DFT results

At the r2SCAN level, MgTi2WN4 (space group P63/mmc) shows a density of 7.61 g/cm³, an energy above competing phases of 236 meV/atom, a cohesive energy of 6.05 eV/atom and a states at Fermi level of 0.41 per eV per atom. At the PBEsol level, Sr6NiIn2 (space group P-62m) (wavelength: 633, thickness: 10) shows a yellowness b* of 1, a chroma C* of 1, a share of sunlight that a flat surface absorbs of 39 %, a transmittance of daylight through a film 10 nm thick of 40 %, a width of the hyperbolic range of photon energy of 0.00 eV and a contrast of the reflectance between polarisations at 633 nm of 4 points. According to r2SCAN, the (0001) surface of As2Te2O9 (space group R-3c) (remark: may be polar) has a surface energy of 1.4 J/m². At the DD-r2SCANH with spin-orbit coupling level, BiVO4 (space group R3m) shows a calculated band gap of 4.5 eV. According to DD-r2SCANH with spin-orbit coupling, PtSnS (space group Pca21, orthorhombic) has a calculated band gap of 1.0 eV. According to r2SCAN+rVV10, BaGeAs2 (space group I-42d, tetragonal) (temperature: 300) has a lattice thermal conductivity along c at 300 K by the Boltzmann equation in r2SCAN of 0.56 W/(m K). At the r2SCAN level, CdGa3SiP5 (space group C2221, orthorhombic) shows a volume of 21 Å³ per atom. When V2O5 (Pmmn) is measured, the formation enthalpy is -1562 kJ/mol (298 K). According to r2SCAN+rVV10, V2O5 (space group I4/mmm, tetragonal) has an energy of formation of -2.4 eV per atom. At the phonons alone in PBEsol, at 300 K level, In3GeO6 (space group Cmc21) shows a mean free path of electrons at 300 K of 14.9 nm. According to a learned potential, harmonic, on a structure that the potential relaxed and DFT didn't, spinel MgIn2O4 (space group Fd-3m) has a lowest optical phonon at Γ (negative if imaginary) by a learned potential of 89 cm⁻¹, a highest phonon at Γ without the LO shift by a learned potential of 612 cm⁻¹, a lowest phonon among the waves that double the cell (negative if imaginary) by a learned potential of 79 cm⁻¹, a most imaginary phonon (negative, or 0 if there is none) by a learned potential of 0 cm⁻¹, a top of the phonon spectrum by a learned potential of 657 cm⁻¹ and a mean phonon frequency by a learned potential of 352 cm⁻¹. At the r2SCAN level, HfSnGeO6 (space group P42nm, tetragonal) shows a volume of 11 Å³ per atom. At the r2SCAN+rVV10 level, TmAuTe2 (space group P-3m1) shows an energy of formation of -0.9 eV per atom. According to r2SCAN+rVV10, Li3B2 (space group R-3m) has a density of 1.06 g/cm³, a cohesive energy of 3.62 eV/atom and a states at Fermi level of 0.234 per eV per atom. At the r2SCAN level, Ti7N8 (space group Fm-3m, cubic) shows a contrast of the reflectance between polarisations at 555 nm of 0 points. According to r2SCAN+rVV10, AlNOF4 (space group Pmmn, orthorhombic) has a density of 2.89 g/cm³, an energy above competing phases of -28 meV/atom and a cohesive energy of 4.61 eV/atom. At the Boltzmann transport at a constant relaxation time (r2SCAN's bands fitted to HSE06's, with spin-orbit coupling) level, 3R-AgAlO2 (temperature: 600, bands: hse06, doping: 21) shows a Seebeck coefficient with 10²¹ electrons per cm³ at 600 K from the bands alone of -49 μV/K, a conductivity mass with 10²¹ electrons per cm³ at 600 K of 0.74 mₑ, a complexity factor with 10²¹ electrons per cm³ at 600 K of 1.2, a peak power factor with electrons at 600 K for 10 fs of 12.0 μW/(cm K²), a peak power factor with electrons at 600 K for 10 fs along the best axis of 26.0 μW/(cm K²) and a ratio of the best axis's peak power factor with electrons at 600 K to the worst axis's at that doping of 5.3.